DFT results

strontium disilicide (SrSi$_2$) in I4$_1$/amd, (1 1 0) face, 7.7 Å film by PBE+D3(BJ) -> vacuum work function 3.3 eV
(0 1 0)-oriented Ta$_2$S$_5$ surface in Pmmn, 7.5 Å film by WC -> vacuum work function 5.2 eV
(1 1 0)-oriented OsRuAl$_4$ surface in C2/m, 5.9 Å film by DFT-PBEsol -> vacuum work function 4.3 eV
CoCu in C2/m, (100) surface, 4.0 Å film by DFT-r2SCAN -> vacuum work function 4.8 eV
Pb$_3$SiC$_2$ in P3m1, two-dimensional structure, 2 layers by DFT (LDA) (remark: doubtful) -> vacuum work function 4.8 eV
lithium iron(III) oxide (LiFeO$_2$) in R$\bar{3}$m, (11$\bar{2}$0) face, 5.6 Å film by DFT-r2SCAN (remark: doubtful) -> vacuum work function 4.3 eV
(1 1 0)-oriented TiMnZnPb surface in Pmm2, 9.4 Å film by DFT-PBEsol (remark: doubtful) -> vacuum work function 4.1 eV
(1 0 0)-oriented HfNiSi$_2$ surface in Pmn2$_1$, 7.7 Å film by DFT-PBEsol -> vacuum work function 4.2 eV